HSE06 on r²SCAN geometries gives an O atom (bonded to 1 Ga and 3 Zn at 1.87 to 2.19 Å) in amorphous InGaZnO4 (defect-free, quenched sample 8) (remark: such values missed their lab check; a learned potential made the glass) a quadrupole coupling C_Q of ¹⁷O of 3.51 MHz.